At the r2SCAN level, a Ga atom (bonded to 4 O; 2.74 Å from the defect) at interstitial H (charge +1; as a hydroxyl; nearest metals Ga at 2.5 Å, Zn at 2.5 Å, Zn at 2.7 Å, Ga at 2.7 Å and Ga at 2.8 Å) in non-crystalline InGaZnO4 (remark: such values missed their lab check; a learned potential made the glass; includes a lasting rearrangement of the glass) shows a C_Q(⁷¹Ga) of -16.4 MHz and an electric field gradient asymmetry parameter of 0.89.